- AgCuZn4 in C2/m: LDA calculated band gap 0.00 eV
- In2Al6As6BiSb in Cm, #8, under +1.5% shear between [100] and [010]: PBEsol (remark: doubtful: the gap is so narrow that the bands may be crossed or inverted) calculated band gap 0.03 eV
- In2Al3As4Sb in Imm2: WC calculated band gap 0.50 eV
- CaCu2SiSe3Te in Amm2, #38, 41% unlike-species pairs, Cm ordering: HSE06 calculated band gap 1.94 eV
- In3BN2Sb2 in Pm, #6: LDA calculated band gap 0.00 eV
- PdPt3Si4 in P-1, -3% uniaxial strain along [100]: HSE06 calculated band gap 0.00 eV
- VNi7 in I4/mmm, #139: WC calculated band gap 0.00 eV
- NbCo3B2 in P6/mmm: HSE06 calculated band gap 0.00 eV
- monoclinic NbTe2 in C2/m: rev-vdW-DF2 calculated band gap 0.00 eV [lab value: band gap = 0 eV (a metal, no gap)]
- Ca2N2Br in C2/c, +1% biaxial strain in the (010) plane: HSE06 calculated band gap 0.00 eV
- Pd4In3 in I4/mmm, #139: LDA calculated band gap 0.00 eV
- B2 lanthanum antimonide: HSE12s calculated band gap 0.00 eV [lab value: LaSb (NaCl type, Fm-3m): band gap = 0 eV (a metal, no gap)]